Simulation summary

compound & system & functional & remark & result \\
\hline
isolated Ge⁰–Xe⁰ atom pair & head-on impact, CM-frame energies, lowest electronic state obtained & scalar-relativistic ωB97M-V & not checked against measurements & distance of closest approach (at 1 eV) 2.385 Å; distance of closest approach (at 3 eV) 2.126 Å; distance of closest approach (at 10 eV) 1.809 Å; distance of closest approach (at 30 eV) 1.507 Å; distance of closest approach (at 100 eV) 1.176 Å; distance of closest approach (at 300 eV) 0.911 Å \\
an isolated pair of neutral Ti and Au atoms & lowest electronic state found, head-on collision, by centre-of-mass energy & scalar-relativistic r2SCAN & not checked against measurements; r2SCAN's free Ti atom has a configuration that isn't the lowest in CCSD(T) & distance of closest approach (at 1 eV) 1.837 Å; distance of closest approach (at 3 eV) 1.750 Å; distance of closest approach (at 10 eV) 1.575 Å; distance of closest approach (at 30 eV) 1.354 Å; distance of closest approach (at 100 eV) 1.094 Å \\
isolated O⁰–Rh⁰ atom pair & head-on impact, CM-frame energies, lowest electronic state obtained & scalar-relativistic ωB97M-V & not checked against measurements & distance of closest approach (at 1 eV) 1.335 Å; distance of closest approach (at 3 eV) 1.291 Å; distance of closest approach (at 10 eV) 1.189 Å; distance of closest approach (at 30 eV) 1.034 Å; distance of closest approach (at 100 eV) 0.827 Å; distance of closest approach (at 300 eV) 0.643 Å \\
an isolated pair of neutral Mo and Lu atoms & lowest electronic state found, head-on collision, by centre-of-mass energy & scalar-relativistic Hartree-Fock & not checked against measurements & distance of closest approach (at 3 eV) 2.114 Å; distance of closest approach (at 10 eV) 1.717 Å; distance of closest approach (at 30 eV) 1.445 Å; distance of closest approach (at 100 eV) 1.165 Å; distance of closest approach (at 300 eV) 0.933 Å; distance of closest approach (at 1000 eV) 0.700 Å \\
isolated O⁰–Co⁰ atom pair & head-on impact, CM-frame energies, lowest electronic state obtained & scalar-relativistic ωB97M-V & not checked against measurements & distance of closest approach (at 1000 eV) 0.3795 Å; distance of closest approach (at 3000 eV) 0.2363 Å \\
an isolated pair of neutral Ca and Nb atoms & lowest electronic state found, head-on collision, by centre-of-mass energy & scalar-relativistic LDA & not checked against measurements & distance of closest approach (at 1 eV) 1.855 Å; distance of closest approach (at 3 eV) 1.728 Å; distance of closest approach (at 10 eV) 1.539 Å; distance of closest approach (at 30 eV) 1.316 Å; distance of closest approach (at 100 eV) 1.043 Å; distance of closest approach (at 300 eV) 0.807 Å \\
isolated V⁰–Te⁰ atom pair & head-on impact, CM-frame energies, lowest electronic state obtained & scalar-relativistic CCSD(T) & not checked against measurements & distance of closest approach (at 1 eV) 1.889 Å; distance of closest approach (at 3 eV) 1.812 Å; distance of closest approach (at 10 eV) 1.645 Å; distance of closest approach (at 30 eV) 1.417 Å; distance of closest approach (at 100 eV) 1.133 Å; distance of closest approach (at 300 eV) 0.865 Å \\
isolated Nb⁰–Rh⁰ atom pair & head-on impact, CM-frame energies, lowest electronic state obtained & scalar-relativistic CCSD(T) & not checked against measurements & distance of closest approach (at 10 eV) 1.489 Å; distance of closest approach (at 30 eV) 1.333 Å; distance of closest approach (at 100 eV) 1.115 Å; distance of closest approach (at 300 eV) 0.905 Å; distance of closest approach (at 1000 eV) 0.680 Å; distance of closest approach (at 3000 eV) 0.4812 Å \\
isolated H⁰–V⁰ atom pair & head-on impact, CM-frame energies, lowest electronic state obtained & scalar-relativistic PBE0 & not checked against measurements & distance of closest approach (at 1 eV) 1.119 Å; distance of closest approach (at 3 eV) 1.028 Å; distance of closest approach (at 10 eV) 0.848 Å; distance of closest approach (at 30 eV) 0.640 Å; distance of closest approach (at 100 eV) 0.4354 Å; distance of closest approach (at 300 eV) 0.2803 Å \\
isolated Cu⁰–Ge⁰ atom pair & head-on impact, CM-frame energies, lowest electronic state obtained & scalar-relativistic Hartree-Fock & not checked against measurements & distance of closest approach (at 1000 eV) 0.562 Å; distance of closest approach (at 3000 eV) 0.3924 Å \\
isolated Kr⁰–Os⁰ atom pair & head-on impact, CM-frame energies, lowest electronic state obtained & scalar-relativistic ωB97M-V & not checked against measurements; lacks spin-orbit coupling, which matters here & distance of closest approach (at 1 eV) 2.429 Å; distance of closest approach (at 3 eV) 2.039 Å; distance of closest approach (at 10 eV) 1.737 Å; distance of closest approach (at 30 eV) 1.467 Å; distance of closest approach (at 100 eV) 1.182 Å \\
isolated V⁰–Cs⁰ atom pair & head-on impact, CM-frame energies, lowest electronic state obtained & scalar-relativistic MP2 & not checked against measurements; less sure, as one determinant describes the pair poorly & distance of closest approach (at 1 eV) 2.243 Å; distance of closest approach (at 10 eV) 1.723 Å; distance of closest approach (at 30 eV) 1.446 Å \\
isolated Sr⁰–Xe⁰ atom pair & head-on impact, CM-frame energies, lowest electronic state obtained & scalar-relativistic Hartree-Fock & not checked against measurements & distance of closest approach (at 1000 eV) 0.707 Å; distance of closest approach (at 3000 eV) 0.4973 Å \\
an isolated pair of neutral K and Bi atoms & lowest electronic state found, head-on collision, by centre-of-mass energy & scalar-relativistic PBE0 & not checked against measurements; lacks spin-orbit coupling, which matters here & distance of closest approach (at 1 eV) 2.422 Å; distance of closest approach (at 3 eV) 2.180 Å; distance of closest approach (at 10 eV) 1.822 Å; distance of closest approach (at 30 eV) 1.513 Å; distance of closest approach (at 100 eV) 1.183 Å \\
isolated S⁰–Zn⁰ atom pair & head-on impact, CM-frame energies, lowest electronic state obtained & scalar-relativistic CCSD(T) & not checked against measurements & distance of closest approach (at 1 eV) 1.663 Å; distance of closest approach (at 3 eV) 1.568 Å; distance of closest approach (at 10 eV) 1.390 Å; distance of closest approach (at 30 eV) 1.168 Å; distance of closest approach (at 100 eV) 0.902 Å; distance of closest approach (at 300 eV) 0.693 Å \\
an isolated pair of neutral Zr and Mo atoms & lowest electronic state found, head-on collision, by centre-of-mass energy & scalar-relativistic CCSD(T) & not checked against measurements & distance of closest approach (at 10 eV) 1.508 Å; distance of closest approach (at 30 eV) 1.344 Å; distance of closest approach (at 100 eV) 1.121 Å; distance of closest approach (at 300 eV) 0.905 Å; distance of closest approach (at 1000 eV) 0.661 Å \\